Computed values

An iron atom occupying a tantalum lattice site in hexagonal Sr3Ta6Si4O26 (P-62m) (Δμ at the growth limit of lowest defect ΔHf) was studied in r²SCAN with HSE06 band edges (remark: further charges may be stable), where its formation energy at the VBM for charge state +3 equals 0.35 eV, its formation energy at the VBM for charge state +2 equals 0.20 eV and its formation energy at the VBM for charge state +1 equals 1.26 eV.

Ir-193 Moessbauer spectrometry of orthorhombic Ni3Ir (Pmm2) was studied in DFT-r2SCAN, where its Ir Mössbauer ΔEQ equals -0.71 mm/s, its principal EFG component Vzz at the Ir site equals -4.62 ×10²¹ V/m² and its Ir quadrupolar asymmetry parameter ηQ equals 0.05.

Within HSE06 with spin–orbit coupling, mobile electrons in tetragonal Y2Zr8O19 (P-4m2) is found to have a (S²σ/τ)_max at T = 300 K of 2.3 ×10¹⁰ W/(m K² s), a (S²σ/τ)_max at T = 600 K of 5.2 ×10¹⁰ W/(m K² s) and a (S²σ/τ)_max at T = 900 K of 9.4 ×10¹⁰ W/(m K² s).

Within r²SCAN with HSE06 band edges, interstitial Mg in Mg2SiO4 (Cmc21) (in the growth that favours it most) (remark: further charges may be stable) is found to have a formation energy at the VBM for charge state +2 of -2.81 eV and a formation energy at the VBM for charge state 0 of 6.03 eV.

V on Li's site in Cs3LiTi7O16 (P1) (in the growth that favours it most) was studied in r²SCAN with HSE06 band edges (remark: further charges may be stable), where its formation energy at the VBM for charge state 0 equals 0.17 eV.

Fd-3m YNi2(111) on P63/mmc MoS2(0001) was studied in r²SCAN+rVV10 (remark: this method failed a lab check: work of separation), where its work of separation W_sep equals 1.53 J/m^2.

triclinic Hg(PF6)I (P1) was studied in r²SCAN+rVV10, where its principal EFG component Vzz at the Hg site equals -34.2 ×10²¹ V/m², its Hg quadrupolar asymmetry parameter ηQ equals 0.35, its magnitude of CQ(Hg) equals 320 MHz and its highest Hg NQR frequency equals 163 MHz.

Within DFT-r2SCAN, tetragonal LaAuN (P4/nmm) is found to have a magnitude of CQ(Au) of 348 MHz and a highest Au NQR frequency of 174 MHz.